Simulation summary

ωB97X-D3(BJ) run on the transition state of the gas-phase protolysis Co(CH2CHCH2)(CO)3 + HN(CH3)2 → Co(N(CH3)2)(CO)3 + CH3CHCH2, singlet path finished: interatomic distance R(Co-C) of the cleaving bond = 2.25 angstrom, Co–C Mayer BO (bond being broken) = 0.69, interatomic distance R(H-N) of the cleaving bond = 1.37 angstrom, H–N Mayer BO (bond being broken) = 0.30, Co···N separation in the nascent bond = 1.95 angstrom, Mayer bond index for the forming Co-N bond = 0.65
ωB97X-D3(BJ) run on product complex of the gas-phase protolysis Co(EtCp)2 + HCl → Co(EtCp)Cl + EtCpH, doublet; EtCpH: 1-ethylcyclopentadiene finished: Co-C bond length (bond that breaks during the reaction) = 2.12 angstrom, Mayer bond order of the Co–C bond broken in the reaction = 0.98, H-Cl bond length (bond that breaks during the reaction) = 2.82 angstrom, Mayer bond order of the H–Cl bond broken in the reaction = 0.00, d(Co–Cl) for the bond formed by the reaction = 2.18 angstrom, Mayer bond order for the cobalt–chlorine bond established in the course of the reaction = 0.87